Computed values

At the RPBE ΔSCF on r2SCAN+rVV10 geometries level, a surface Mo atom (bonded to 10 Mo, and to 2 C and O of the adsorbate; 0.1 Å above the adsorbate-free surface's top heavy atom) beside intact adsorbed Ru(acac)3 on bare Mo(110) (coverage 0.65 per nm²) (remark: its lab check passed, but had no case like this; partly dissociated, with a bond stretched by over 18%; at best metastable, as a reacted form is lower) shows a BE(Mo 3d5/2) relative to the Fermi edge with single-line experimental calibration of 227.83 eV and a Mo 3d5/2 CLS relative to the substrate component of -0.06 eV.